Calculated properties

DFT-r2SCAN gives P on O's site in bixbyite In2O3 (Ia-3) (charge +1, C1 symmetry) a bond length P-O (at the defect) of 1.696 Å and a net spin moment of 0 μB.